DFT results

At the r2SCAN meta-GGA level, MoFePt2 (space group No. 139) shows a bare intraband plasma frequency ħω_p of 3.99 eV, an αs (opaque sample) of 39 %, a VLT (10 nm film) of 13 %, a hyperbolic spectral bandwidth Δ(ħω) of 0.00 eV and a mean imaginary dielectric constant ε₂ due to interband transitions at wavelengths of 800 to 2500 nm of 45.

According to r2SCAN meta-GGA, Ag2InGaS4 (space group I-4) has an avg. Bader charge (Ag) of 0.44 e, an avg. Bader charge (In) of 1.35 e, an avg. Bader charge (Ga) of 1.33 e and an avg. Bader charge (S) of -0.89 e.

At the r2SCAN+SOC level, Ti2Rh2SbAs (space group Pm) shows a band gap Eg including spin-orbit coupling (r2SCAN) of 0.91 eV.

At the r2SCAN+rVV10 level, Y6ZnTe3S2 (space group C2/m) shows a partial DOS of Y 4d states at EF per eV and Y atom of 0.57, a partial DOS of Zn 3d states at EF per eV and Zn atom of 0.021, a partial DOS of Te 5s states at EF per eV and Te atom of 0.006, a partial DOS of Te 5p states at EF per eV and Te atom of 0.095 and a partial DOS of S 3p states at EF per eV and S atom of 0.042.

According to r2SCAN+rVV10, RbNaCdTe2 (space group No. 119) has a V/N of 34.1 Å^3/atom.

According to r2SCAN+U shifted to the HSE06 gap, Fe10O9F11 (space group No. 6) has a RI at 589 nm (vibration direction 39° from a) of 2.01, a real part of the refractive index for E ∥ b at 589 nm of 2.16 and a refractive index (589 nm, 41° from c) of 2.19.

According to r2SCAN meta-GGA, Mg5Rh6Bi (space group No. 65) has a density of states at the Fermi energy including spin-orbit interaction of 0.34 per eV per atom.

According to r2SCAN meta-GGA, AgAl4 (space group I4/m) has a minimum silver–aluminum bond distance d_min of 2.82 Å.

According to r2SCAN meta-GGA, Sc4Co5Al (space group P4/mmm) has a N(EF) of 0.30 per eV per atom.

At the r2SCAN+rVV10 level, HfZrN2I2 (space group No. 25) shows an in-plane electron mass of 0.31 mₑ, a DOS effective mass md* of the conduction band of 1.2 mₑ, an effective density of states at the conduction band edge at 300 K of 3.5e+19 cm^-3, an energy separation to the next conduction band of 1.62 eV, a mh* of 0.44 mₑ and a mh* (∥ layers) of 0.33 mₑ.

According to HSE06 hybrid DFT, BaCaN4 (space group No. 5) has a largest absolute integrated magnetization in any N atomic sphere of 0.29 μB.

At the r2SCAN meta-GGA level, UNi2SiC (space group No. 63) shows a zz component of the Ni electric-field-gradient tensor in its principal axis system of -2.63 ×10²¹ V/m², an electric field gradient asymmetry η at the nickel nucleus of 0.02, a Ni quadrupolar coupling magnitude of 10.3 MHz, a highest NQR transition frequency for Ni of 5.16 MHz, a zz component of the Si electric-field-gradient tensor in its principal axis system of 1.64 ×10²¹ V/m² and an electric field gradient asymmetry η at the silicon nucleus of 0.72.